Computed values

formula & space group & system & theory & result \\
\hline
Al₃GaN₄ & Amm2, #38 & uniaxial strain ∥ [100]: +2% & r²SCAN-L & E(ε) − E(0) 4.072 meV per atom; σ_uniaxial (tensile > 0) 6.077 GPa \\
NaLi2SeCl & I4mm & - & LDA & theoretical minimum direct energy gap 2.560 eV \\
Ca4Pt & Pm-3m & - & PET-OMat-S (machine-learned potential) & enthalpy of formation -0.45 eV per atom \\
InAuSe₂ & R3m, #160 & - & PBEsol & electronic density of states near the Fermi level (within about 0.2 eV) 0.281 states/eV per atom; average band velocity magnitude at EF 4.332 10⁵ m/s \\